DFT results

Calculations on the (001) surface of alpha-MoSi2 (space group I4/mmm) (15.6 Å film) with LDA yield a surface formation energy of 2.67 J/m^2.

Calculations on hexagonal NiFe(11-20) surface (space group P-6m2) (7.4 Å slab) with PBE (remark: doubtful) yield a spin polarization around the Fermi energy of -70.86 %.

With SevenNet-l3i5 (machine-learned potential), we obtain for a La dopant on a Ca site (LaCa) in novgorodovaite (CaCH2O3Cl) (1/4 substitution) a substitution energy E_sub of -0.96 eV.

Calculations on TiSSe (space group P3m1) with PBE+D3(BJ) yield a volume per atom of 19.4 A^3/atom.

With PBE, we obtain for the (100) surface of ZrCoH3 (space group Cmcm) (5.3 Å film) a film thickness (nucleus to nucleus) of 3.979 Å and a shortest nearest-neighbor distance of 1.599 Å.

Calculations on monoclinic SnPtS2Se2 (space group P2/m) with rev-vdW-DF2 (remark: doubtful: the gap is so narrow that the bands may be inverted) yield a directional harmonic mean hole mass ⟨1/mh*⟩⁻¹ of 0.266 m_0.

Calculations on rhombohedral IrAl3(11-20) surface (space group R-3m) (7.2 Å slab) with PBEsol yield a surface formation energy of 1.70 J/m^2.

Calculations on a thin (010)-oriented layer of Zr3RuW2Si3 (~12 Å slab cut parallel to {10-10} of the hexagonal parent structure, with Pt occupying the outermost Si sites) with HSE06 (remark: doubtful: this k-mesh is coarse for a metal) yield a vacuum work function of 4.22 eV.